Within optB88-vdW//rev-vdW-DF2, SiH3N(CH3)2 adsorbed on Si-terminated Mo3Si(110) (remark: the same calculation in rev-vdW-DF2 missed its lab check) is found to have an adsorption energy (negative if bound) of -2.10 eV and a formation energy (against CH4(g), NH3(g), SiH4(g) and H2(g)) of -0.52 eV. Within transition-state theory on HSE06-D3(BJ)//r²SCAN+rVV10 with a CCSD(T) cluster correction, the reaction SiCl4(g) → SiCl3* + Cl* (dissociative adsorption) at two bonded surface atoms (bare Si and bare Si) on otherwise H-passivated Si(110) surface (1.25 nm² cell) (remark: r2SCAN+rVV10 missed its lab check on barriers) is found to have a log10 of the rate of crossing the barrier in s⁻¹ (from the gas at 1 Torr, per free site, 400 °C) of 0.3, a log10 of the rate of crossing the barrier in s⁻¹ (from the gas at 1 Torr, per free site, 600 °C) of 0.6, a log10 of the rate of crossing the barrier in s⁻¹ (from the gas at 1 Torr, per free site, 800 °C) of 0.8, a log10 of the rate of crossing the barrier in s⁻¹ (from the gas at 1 Torr, per free site, 1000 °C) of 1.0, a log10 of the rate constant of crossing the barrier in s⁻¹ (from the adsorbed state, 400 °C) of 8.2 and a log10 of the rate constant of crossing the barrier in s⁻¹ (from the adsorbed state, 600 °C) of 9.0. A vacancy on the Si sublattice adjacent to a H interstitial defect in zinc-blende Si0.5Ge0.5 (an ordered alloy, in its lowest form at each charge) was studied in r2SCAN meta-GGA (remark: the spin is unsure; not checked against measurements), where its lowest principal value of the elastic dipole (positive if it expands the crystal) (charge -1, Fermi level at the valence band top) equals -5.5 eV, its middle principal value of the elastic dipole (positive if it expands the crystal) (charge -1, Fermi level at the valence band top) equals -5.5 eV and its highest principal value of the elastic dipole (positive if it expands the crystal) (charge -1, Fermi level at the valence band top) equals 1.4 eV. Within HSE06 on r²SCAN geometries, an O atom (bonded to 1 In, 1 Ga and 2 Zn; 3.15 Å from the defect) at an O vacancy holding one H (charge -1; as H on metal; the missing O was bonded to 1 In, 1 Ga and 2 Zn; nearest metals Zn at 1.6 Å, Zn at 1.9 Å, Ga at 2.2 Å, In at 2.6 Å and Ga at 3.0 Å) in amorphous InGaZnO4 (cooled at 3 K/ps) (remark: such values missed their lab check; a learned potential made the glass; metals trap two of the electrons, and in HSE06 such forms are almost never as stable as charge +1) is found to have a quadrupole coupling C_Q of ¹⁷O of -1.74 MHz. C6H6 adsorbed on amorphous SiO2 with 4.1 OH per 100 Å² of surface (1.45 nm² cell) was studied in transition-state theory on r²SCAN+rVV10 (remark: not checked against measurements; one patch of a glass that a learned potential made; the slab has a lower form), where its Arrhenius activation energy of molecular desorption (250 °C) equals 0.55 eV, its log10 of the prefactor of molecular desorption in s⁻¹ (250 °C) equals 15.1, its log10 of the rate constant of molecular desorption in s⁻¹ (150 °C) equals 8.5, its log10 of the rate constant of molecular desorption in s⁻¹ (250 °C) equals 9.8, its log10 of the rate constant of molecular desorption in s⁻¹ (350 °C) equals 10.6 and its log10 of the rate constant of molecular desorption in s⁻¹ (450 °C) equals 11.2. Within r2SCAN meta-GGA, an Ag-for-Hf substitution in monoclinic HfO2 [P2_1/c, #14] (charge -1) is found to have a Bader charge of Hf (one atom 4.0 Å from the defect's centre) of 2.66 e. Within r²SCAN+rVV10//rev-vdW-DF2, Ru(0001) with adsorbed SiClCH3 (remark: the same calculation in rev-vdW-DF2 missed its lab check) is found to have a formation energy (against CH4(g), SiH4(g), HCl(g) and H2(g)) of -2.77 eV. Within transition-state theory on r²SCAN+rVV10, H2O adsorbed on a full inhibitor layer of butylphosphonic acid (bound by BuPO3H2 + OH* → PC4H10O3* + H2O; 4.7 per nm²) on amorphous Ta2O5 with 4.7 OH per 100 Å² of surface (1.27 nm² cell) (remark: this method missed its lab check on layers' densities and losses; one patch of a glass that a learned potential made; the reference surface relaxed to a lower form; the slab has a lower form) is found to have a Arrhenius activation energy of molecular desorption (250 °C) of 0.53 eV, a log10 of the prefactor of molecular desorption in s⁻¹ (250 °C) of 15.9, a log10 of the rate constant of molecular desorption in s⁻¹ (150 °C) of 9.5, a log10 of the rate constant of molecular desorption in s⁻¹ (250 °C) of 10.8, a log10 of the rate constant of molecular desorption in s⁻¹ (350 °C) of 11.6 and a log10 of the rate constant of molecular desorption in s⁻¹ (450 °C) of 12.1. Within ωB97M-V/SMD//B3LYP-D4, the aqueous oxidation of the Ge-Si bond of Ge(SiH3)(OH)2-SiH3 (a cluster model of SiGe) by H2O2 with HCl (3 further explicit waters, etchant at 1 mol/L, its parts already together, multistep oxidation) (remark: this method missed its lab check) is found to have an electronic energy of the reactant complex relative to the separated reactants of -59.3 kJ/mol, an electronic energy of the first transition state relative to the separated reactants (Si-O forms, Ge-Si breaks and 2 H transfers) of 24.1 kJ/mol, an electronic energy of the intermediate relative to the separated reactants (with the bond broken and nothing in its place) of -61.8 kJ/mol, an electronic energy of the second transition state relative to the separated reactants (Ge-O forms, O-O breaks and 2 H transfers) of 5.6 kJ/mol and an electronic energy of the product complex relative to the separated reactants of -513.6 kJ/mol. the gas-phase dissociative ionization e⁻ + SiBr4 → SiBr3 + Br⁺ + 2 e⁻ was studied in B2GP-PLYP-D3(BJ)//ωB97X-D3(BJ) (remark: not checked against measurements), where its thermochemical threshold energy at 0 K equals 15.38 eV. The etch step (*N)2(*NH)Si(SH) + HF(g) → (*N)2SiF(SH) + *NH2 (HF breaking the Si-N back bond (to *NH)) on β-Si3N4(0001) with NH2 and NH coverages of 6.0 and 6.0 nm⁻² (1.50 nm² cell) was studied in r²SCAN+rVV10, where its length of the new Si-F bond in the product equals 1.67 Å and its length of the new N-H bond in the product equals 1.00 Å. the gas-phase dissociation Rh(Me-amd)(CO) → Rh(Me-amd) + CO (Me-amd: N,N'-dimethylacetamidinato) was studied in r²SCAN-D4//ωB97X-D3(BJ) (remark: not checked against measurements; a ground state's spin is unsure), where its bond dissociation energy at 0 K equals 2.85 eV.